GGA-PBE run on SSeW, freestanding sheet (remark: doubtful) finished: ionization energy = 5.80 eV
GGA-PBEsol run on Te2Zr, freestanding sheet finished: ionization energy = 5.52 eV
GGA-PBE run on I2NbSe, freestanding sheet finished: ionization energy = 5.18 eV
HSE run on GaSbSeTe2, freestanding sheet (remark: doubtful) finished: ionization energy = 5.46 eV
HSE06@PBE run on Sb2SnTe4, freestanding sheet, biaxial in-plane strain ε = +3% finished: ionization energy = 5.22 eV
HSE run on HfS3SeSn, freestanding sheet, -0.8% in-plane uniaxial strain perpendicular to the shortest lattice vector finished: ionization energy = 7.01 eV
GGA-PBE run on InSbTe3, sheet (remark: doubtful) finished: ionization energy = 5.18 eV
SCAN run on S4SnTi, freestanding sheet finished: ionization energy = 6.76 eV